DFT results

V_O in a monoclinic-ZrO2(010) stack between TiN(001) electrodes, in the m-ZrO2 dielectric, 7.2 Å from the terminating plane of the electrode at interface 1, first shell of 3 Zr, density per area 9.2×10¹³ cm⁻² | hybrid DFT (HSE06) (remark: one site in one model; includes a wider rearrangement of the stack; not checked against measurements) | scavenging energy to move this site's O into the electrode (negative if favourable) (on an inner site of the electrode's N in its middle plane, which is pushed towards the interface or into it) 7.51 eV